With r2SCAN+rVV10, we obtain for a TaAs (103) (I41md)/InF3 (10-14) (R-3c) stack (remark: this method failed a lab check: work of separation) a separation work of 1.05 J m⁻².

With r2SCAN+rVV10, we obtain for a Na (100) (Im-3m)/CdO (100) (Fm-3m) stack (remark: this method failed a lab check: work of separation) a separation work of 0.923 J m⁻².

Calculations on Fm-3m SrCl2(111) on Fm-3m ZrO2(111) with r2SCAN+rVV10 with HSE06 band edges yield a valence-band edge of SrCl2 above that of ZrO2 of -0.121 eV and a conduction-band edge of SrCl2 above that of ZrO2 of 1.53 eV.

With r2SCAN with HSE06 band edges, we obtain for a Sr3Au electrode on a-Al2O3 (remark: a learned potential made the glass; doubtful) a hole Schottky barrier of 5.07 eV.

Calculations on a CdTe (110) (F-43m)/AgI (110) (F-43m) stack with r2SCAN+rVV10 with HSE06 band edges yield a valence-band edge of CdTe above that of AgI of 0.330 eV and a conduction-band edge of CdTe above that of AgI of -0.655 eV.

With r2SCAN+rVV10, we obtain for a SrSe (100) (Fm-3m)/BaS (100) (Fm-3m) stack, fit 2 a separation work of 0.338 J m⁻², a minimum interfacial distance of 3.21 Å and a potential step due to the interface dipole of 0.309 eV.

With DFT-r2SCAN, we obtain for Ti3P (Pnma) an E_form of -0.9 eV atom⁻¹.

With r2SCAN+rVV10 with HSE06 band edges, we obtain for SnO2 (100) (P42/mnm) with a RuAl (100) (Pm-3m) overlayer, fit 2 (remark: this method failed a lab check: a barrier's change between two metals on one substrate) an electron Schottky barrier of -0.170 eV and a hole Schottky barrier of 3.02 eV.

Calculations on a BaZrO3 (110) (Pm-3m)/Y3Al5O12 (110) (Ia-3d) stack with r2SCAN+rVV10 yield a minimum interfacial distance of 1.75 Å.

With r2SCAN+rVV10 with HSE06 band edges, we obtain for a NaCl (100) (Fm-3m)/P (010) (Cmce) stack, fit 2 a valence-band edge of NaCl above that of P of -2.95 eV and a conduction-band edge of NaCl above that of P of 3.34 eV.

With DFT-r2SCAN, we obtain for Zr2W3Re (R-3m, No. 166) an incompressibility of 235 GPa.

With DFT-r2SCAN, we obtain for YRu2Si2 (I4/mmm, No. 139) an E_form of -1.0 eV atom⁻¹.

With r2SCAN+rVV10 with HSE06 band edges, we obtain for a MgCl2 (0001) (P-3m1)/MoS2 (0001) (P63/mmc) stack a valence-band edge of MgCl2 above that of MoS2 of -3.28 eV and a conduction-band edge of MgCl2 above that of MoS2 of 2.28 eV.

With r2SCAN+rVV10, we obtain for a Mo2N (101) (I41/amd)/GaN (11-20) (P63mc) stack (remark: this method failed a lab check: work of separation) a separation work of 3.40 J m⁻².

Calculations on a Hf3Te2 (001) (I4/mmm)/MgO (100) (Fm-3m) stack with r2SCAN+rVV10 (remark: this method failed a lab check: work of separation) yield a separation work of 0.355 J m⁻².

With r2SCAN+rVV10 with HSE06 band edges, we obtain for Pnma YAlO3(110) on R-3c Ga2O3(10-11), fit 3 a valence-band edge of YAlO3 above that of Ga2O3 of 0.531 eV and a conduction-band edge of YAlO3 above that of Ga2O3 of 3.25 eV.